DFT results

r²SCAN+rVV10 gives the reaction Ru(dmbd)(CO)3 → Ru(dmbd)(CO)2* + CO (Ru(dmbd)(CO)3 = tricarbonyl(2,3-dimethylbutadiene)ruthenium) at a full inhibitor layer of acetic acid (bound by AcOH + NH2* → C2H3O2* + NH3; 4.3 per nm²), less one molecule per cell, on amorphous Si3N4 film surface with NH2 and NH site densities of 4.3 and 4.3 nm⁻², respectively (simulation cell cross-section 1.16 nm²) (remark: an unconfirmed saddle; one patch of a glass that a learned potential made; the slab has a lower form) a transition-state Bader charge of the reacting N atom of -1.93 e, a transition-state Bader charge of the reacting Ru atom of 0.85 e and a transition-state Bader charge of the reacting C atom of 1.06 e.